tantalum(V) bromide (space group C2/m) by r2SCAN + spin-orbit coupling → valence-band spin-splitting energy 0.00 meV, k-linear spin-splitting coefficient of the valence band 0.00 eV Å, energy separation of the spin-split conduction bands 0.00 meV, spin-splitting coefficient α for conduction electrons 0.00 eV Å